First-principles data

## SrRuOsO₆ in P312
DFT-r2SCAN results
remark: doubtful
largest spin moment on one atom: 1.460 μB

## TiVO₄ (010) surface in Imm2, 5.6 Å film
PBEsol+SOC results
largest spin moment on one atom: 0.849 μB
largest orbital moment on one atom, in size: 0.025 μB